Calculated properties

formula & case & theory & remark & result \\
\hline
InGaZnO4 (R3m) with Ce on 11.1% of the In sites (1.4×10²¹ cm⁻³) & crystal with Ga and Zn in separate layers, periodic array of neutral dopants, at the undoped r2SCAN lattice, no spin-orbit coupling & LAK on r2SCAN geometries & the same calculation in HSE06 missed its lab check; dopant states pin the Fermi level, so the carrier count is an estimate & rigid-band blue shift of the absorption edge of the undoped host at the same electron density 0.706 eV; electron effective mass from the plasma frequency (undoped host, rigid bands, same n) 0.348 m₀; unscreened plasma energy of the undoped host in the rigid-band approximation at the same electron concentration 1.29 eV \\
N-doped ZnSe (F-43m, 3.4×10²⁰ cm⁻³, 1.56% of Se sites substituted) & neutral dopants on a regular lattice, r2SCAN cell of the dopant-free crystal, SOC off & r²SCAN & the same calculation in HSE06 missed its lab check & rigid-band blue shift of the absorption edge of the undoped host at the same hole density 0.186 eV; plasma effective mass of holes (undoped host, rigid bands, same carrier density) 0.680 m₀; bare plasma energy for the same number of holes in the rigid bands of the undoped host 0.835 eV \\
Sn-doped GaAs (F-43m, 6.9×10²⁰ cm⁻³, 3.12% of As sites substituted) & neutral dopants on a regular lattice, r2SCAN cell of the dopant-free crystal, SOC off & LAK on r2SCAN geometries & the same calculation in HSE06 missed its lab check & rigid-band blue shift of the absorption edge of the undoped host at the same hole density 0.415 eV; plasma effective mass of holes (undoped host, rigid bands, same carrier density) 0.426 m₀; bare plasma energy for the same number of holes in the rigid bands of the undoped host 1.49 eV \\
Ce-doped MgZnO$_2$ (Pmc2₁), 6.25% Ce_Zn, 1.3×10²¹ cm⁻³ & ordered alloy, periodically repeated neutral dopants, lattice constants fixed at the undoped r2SCAN values, no SOC & TASK on r2SCAN geometries & the same calculation in HSE06 missed its lab check & rigid-band blue shift of the absorption edge of the undoped host at the same electron density 1.032 eV; electron effective mass from the plasma frequency (undoped host, rigid bands, same n) 0.515 m₀; unscreened plasma energy of the undoped host in the rigid-band approximation at the same electron concentration 1.88 eV \\
MgZnO2 (Pmc21) with In on 6.25% of the Zn sites (1.3×10²¹ cm⁻³) & ordered alloy, periodic array of neutral dopants, at the undoped r2SCAN lattice, no spin-orbit coupling & TASK on r2SCAN geometries & the same calculation in HSE06 missed its lab check & rigid-band blue shift of the absorption edge of the undoped host at the same electron density 1.032 eV; electron effective mass from the plasma frequency (undoped host, rigid bands, same n) 0.515 m₀; unscreened plasma energy of the undoped host in the rigid-band approximation at the same electron concentration 1.88 eV \\
cubic ZnS (F-43m) with Br on 6.25% of the S sites (1.6×10²¹ cm⁻³) & periodic array of neutral dopants, at the undoped r2SCAN lattice, no spin-orbit coupling & HSE06 on r2SCAN geometries & this method missed its lab check; the sampled k-points may miss some valleys & blue shift of the absorption edge of the undoped host at the same electron concentration in jellium 1.252 eV; optical mass of the pristine host at the same free-electron density with compensating jellium 0.462 m₀; unscreened plasma energy ħω_p of the undoped host at the same electron density in jellium 2.18 eV \\
2H-CdS (P6₃mc) doped with Ga at 6.25% of the Cd sites (1.2×10²¹ Ga per cm³) & ordered doping with neutral centers, lattice parameters constrained to undoped r2SCAN+rVV10 values, excluding spin-orbit coupling & r²SCAN & the same calculation in HSE06 missed its lab check & rigid-band blue shift of the absorption edge of the undoped host at the same electron density 1.576 eV; electron effective mass from the plasma frequency (undoped host, rigid bands, same n) 0.508 m₀; unscreened plasma energy of the undoped host in the rigid-band approximation at the same electron concentration 1.84 eV \\
Mn-doped GaAs (F-43m, 6.9×10²⁰ cm⁻³, 3.12% of Ga sites substituted) & neutral dopant in a -43m configuration, repeated periodically, cell clamped at the dopant-free r2SCAN lattice, SO coupling ignored & TASK on r2SCAN geometries & the same calculation in HSE06 missed its lab check; the Fermi level is uncertain & increase in the optical absorption threshold energy 0.172 eV \\
Cd-doped InSb (F-43m, 2.3×10²⁰ cm⁻³, 1.56% of In sites substituted) & ordered doping with neutral centers, lattice parameters constrained to undoped r2SCAN+rVV10 values, excluding spin-orbit coupling & TASK on r2SCAN geometries & the same calculation in HSE06 missed its lab check & increase in the optical absorption threshold energy 0.264 eV; hole conductivity effective mass 0.358 m₀; unscreened plasma energy ħω_p 0.931 eV \\
ZnSe (F-43m) with Li on 3.12% of the Zn sites (6.9×10²⁰ cm⁻³) & periodic array of neutral dopants, at the undoped r2SCAN lattice, no spin-orbit coupling & TASK on r2SCAN geometries & the same calculation in HSE06 missed its lab check & increase in the optical absorption threshold energy 0.323 eV; hole conductivity effective mass 0.721 m₀; unscreened plasma energy ħω_p 1.15 eV \\
Sb-doped MgZnO$_2$ (Pmc2₁), 6.25% Sb_Zn, 1.3×10²¹ cm⁻³ & ordered alloy, periodic neutral dopants, undoped r2SCAN lattice, site symmetry m, no SOC & TASK on r2SCAN geometries & the same calculation in HSE06 missed its lab check; another form is close in energy, and other methods may prefer it; dopant states pin the Fermi level, so the carrier count is an estimate & rigid-band blue shift of the absorption edge of the undoped host at the same electron density 0.703 eV; electron effective mass from the plasma frequency (undoped host, rigid bands, same n) 0.460 m₀; unscreened plasma energy of the undoped host in the rigid-band approximation at the same electron concentration 1.42 eV \\